When $\mathrm{Y_{Ti}}$ in anatase TiO$_2$ [I4$_1$/amd] (charge 0, spin 1/2, about C2v symmetry, nucleus: Y with 6 O at 2.12 to 2.33 Å, part of the defect, 2.33 Å from the atom with the most spin) is calculated with HSE06 hybrid DFT (remark: a lower, rearranged state exists; the isotropic part lacks core polarization), the ⁸⁹Y principal hyperfine coupling constant (smallest in magnitude) is 3.62 MHz, the ⁸⁹Y hyperfine A-tensor eigenvalue of second-largest magnitude is 4.88 MHz and the largest-magnitude principal component of A(⁸⁹Y) is 5.51 MHz.